Q: What does HSE06 hybrid DFT give for GdGa3O6 (space group C2/m) (remark: doubtful: the cell and its end members may not have kept one structure)?
A: The energy of mixing ΔE_mix (reference states: Ga2O3 and Gd2O3, both in space group C2/m) is 68.67 meV per atom.